amorphous InGaZnO4 of low density (5.53 g/cm³), O vacancy holding one H (charge 0; as H on metal; the missing O was bonded to 1 In and 2 Zn; nearest metals Zn at 1.5 Å, Zn at 2.2 Å, In at 2.3 Å, Ga at 3.0 Å and Zn at 3.4 Å) by r2SCAN (remark: not checked against measurements; a learned potential made the glass; it may ionize in a larger cell; this form is never the stable one in HSE06) => rms width of the whole ESR spectrum from In, Ga and H hyperfine coupling 63.0 mT, overall ESR hyperfine broadening from In, Ga and H nuclei (standard deviation σ, single dominant nucleus excluded) 6.8 mT, spin-density participation ratio normalised to a cell of about 170 atoms 0.049
amorphous Ga-Zn mixed oxide with a molar Ga-to-Zn ratio of 5:1, O vacancy with one H 2.5 Å away (charge 0; as H on metal; the missing O was bonded to 2 Ga and 1 Zn; the metals nearest to the vacant site are Ga at 1.7 Å, Ga at 1.8 Å, Zn at 2.4 Å, Ga at 2.9 Å and Ga at 3.1 Å) by LAK on r²SCAN geometries (remark: not checked against measurements; a learned potential made the glass; this form is never the stable one in HSE06) => rms width of the whole ESR spectrum from In, Ga and H hyperfine coupling 50.1 mT, overall ESR hyperfine broadening from In, Ga and H nuclei (standard deviation σ, single dominant nucleus excluded) 20.0 mT, spin-density participation ratio normalised to a cell of about 170 atoms 0.045
amorphous In-Ga-Zn oxide (In:Ga:Zn = 1:4:1), O vacancy holding one H (charge 0; as H on metal; the missing O was bonded to 1 In and 2 Ga; nearest metals Ga at 1.7 Å, Ga at 1.9 Å, In at 2.4 Å, Ga at 3.4 Å and Zn at 3.5 Å) by HSE06 on r²SCAN geometries (remark: not checked against measurements; a learned potential made the glass; it may ionize in a larger cell; this form is never the stable one in HSE06) => rms width of the whole ESR spectrum from In, Ga and H hyperfine coupling 130.4 mT, overall ESR hyperfine broadening from In, Ga and H nuclei (standard deviation σ, single dominant nucleus excluded) 42.1 mT, spin-density participation ratio normalised to a cell of about 170 atoms 0.023